Calculated properties

Task: estimate the r²SCAN result for a Si–C defect pair (SiGa–CO) in beta-Ga2O3 (charge -1, at a 4-fold site of O and a 4-fold site of Ga, Cs symmetry, atom: the defect's C, with 1 Si and 3 Ga as neighbours).
Answer: Einstein frequency along the stiffest axis (all other atoms fixed) 930 cm-1, ν̃_E (intermediate-stiffness axis, all other atoms fixed) 688 cm-1 and lowest vibrational wavenumber from the single-atom partial Hessian (all other atoms frozen) 625 cm-1

Task: estimate the r²SCAN result for a Sc–F defect pair (ScSi–FC) in 4H-SiC (4H polytype, charge +2, C1 symmetry, atom: the defect's F, with 2 Si and 1 Sc as neighbours).
Answer: Einstein frequency along the stiffest axis (all other atoms fixed) 422 cm-1, ν̃_E (intermediate-stiffness axis, all other atoms fixed) 249 cm-1 and lowest vibrational wavenumber from the single-atom partial Hessian (all other atoms frozen) 205 cm-1

Task: estimate the r²SCAN result for B on N's site in BN (F-43m) (charge +4, C3v symmetry, atom: the defect's B, with 3 N and 3 B as neighbours).
Answer: Einstein frequency along the stiffest axis (all other atoms fixed) 705 cm-1, ν̃_E (intermediate-stiffness axis, all other atoms fixed) 702 cm-1 and lowest vibrational wavenumber from the single-atom partial Hessian (all other atoms frozen) 660 cm-1

Task: estimate the r²SCAN result for Si on Ge's site next to interstitial H in rutile GeO2 (P42/mnm) (charge +1, Cs symmetry, atom: the defect's H, with 1 O as neighbours).
Answer: Einstein frequency along the stiffest axis (all other atoms fixed) 3235 cm-1, ν̃_E (intermediate-stiffness axis, all other atoms fixed) 1234 cm-1 and lowest vibrational wavenumber from the single-atom partial Hessian (all other atoms frozen) 912 cm-1

Q: What does r²SCAN give for an O–F defect pair (OS–FS) in molybdenite (MoS2) (P63/mmc, No. 194) (2H polytype, at the measured lattice, charge +1, C3v symmetry, atom: the defect's O, with 3 Mo and 1 F as neighbours)?
A: The Einstein frequency along the stiffest axis (all other atoms fixed) is 520 cm-1, the ν̃_E (intermediate-stiffness axis, all other atoms fixed) is 492 cm-1 and the lowest vibrational wavenumber from the single-atom partial Hessian (all other atoms frozen) is 490 cm-1.

Task: estimate the r²SCAN result for P at the O position (PO) in low quartz (SiO2) (charge +1, C1 symmetry, atom: the defect's P, with 2 Si as neighbours) (remark: the ground state's spin is unsure).
Answer: Einstein frequency along the stiffest axis (all other atoms fixed) 430 cm-1, ν̃_E (intermediate-stiffness axis, all other atoms fixed) 283 cm-1 and lowest vibrational wavenumber from the single-atom partial Hessian (all other atoms frozen) 142 cm-1

Task: estimate the r²SCAN result for a Si–Sc defect pair (SiZr–ScZr) in m-ZrO2 (charge -1, C1 symmetry, atom: the defect's Si, with 4 O as neighbours).
Answer: Einstein frequency along the stiffest axis (all other atoms fixed) 637 cm-1, ν̃_E (intermediate-stiffness axis, all other atoms fixed) 628 cm-1 and lowest vibrational wavenumber from the single-atom partial Hessian (all other atoms frozen) 521 cm-1

Q: What does r²SCAN give for a Zn–Si defect pair (ZnGa–SiGa) in zinc blende GaP (F-43m, No. 216) (charge 0, Cs symmetry, atom: the defect's Si, with 4 P as neighbours)?
A: The Einstein frequency along the stiffest axis (all other atoms fixed) is 380 cm-1, the ν̃_E (intermediate-stiffness axis, all other atoms fixed) is 366 cm-1 and the lowest vibrational wavenumber from the single-atom partial Hessian (all other atoms frozen) is 364 cm-1.

Q: What does r²SCAN give for a P–Be defect pair (PN–BeGa) in wurtzite GaN (charge +1, C1 symmetry, atom: the defect's Be, with 3 N and 1 P as neighbours)?
A: The Einstein frequency along the stiffest axis (all other atoms fixed) is 708 cm-1, the ν̃_E (intermediate-stiffness axis, all other atoms fixed) is 702 cm-1 and the lowest vibrational wavenumber from the single-atom partial Hessian (all other atoms frozen) is 482 cm-1.

Task: estimate the r²SCAN result for Nb on Hf's site next to Si on Hf's site in monoclinic HfO2 (P21/c) (charge 0, C1 symmetry, atom: the defect's Si, with 4 O as neighbours).
Answer: Einstein frequency along the stiffest axis (all other atoms fixed) 625 cm-1, ν̃_E (intermediate-stiffness axis, all other atoms fixed) 600 cm-1 and lowest vibrational wavenumber from the single-atom partial Hessian (all other atoms frozen) 508 cm-1